According to DFT-PBE, rhombohedral indium gallium oxide InGaO3 (R32, rhombohedral) (-2.25% biaxial (10-10) strain at constant perpendicular cell length) has an average nearest-neighbor distance of 2.019 angstrom, a distance from oxygen to the closest atom in its first coordination shell of 1.961 angstrom and a longest O bond length in the first coordination shell of 2.089 angstrom.
According to DFT-PBE, monoclinic Sc2Ga2SiO8 (C2/m, monoclinic) has an effective mass of electrons of 0.45 m₀.
According to r2SCAN+D3(BJ), rhombohedral Bi3SbTe6 (R3m, rhombohedral) (under biaxial strain of -1% in the (0001) plane) has an a of 4.322 angstrom, a unit cell dimension c of 63.20 angstrom, a calculated density of 7.380 g/cc, an average nearest-neighbor distance of 3.070 angstrom, a distance from tellurium to the closest atom in its first coordination shell of 3.003 angstrom and a longest Te bond length in the first coordination shell of 3.243 angstrom.
At the DFT-PBEsol level, monoclinic Mn-Fe-Pd-Co compound MnFePd3Co3 (P2/m, monoclinic) (+4.5% biaxial (010) strain at constant perpendicular cell length) shows a N(E) within ~0.2 eV of E_F of 0.974 states/eV per atom, a spin polarisation of the electronic states near the Fermi level of -64.86 %, a largest on-site spin moment of 3.506 Bohr magnetons and a ⟨σ_∥⟩ (tension positive) of 14.11 GPa.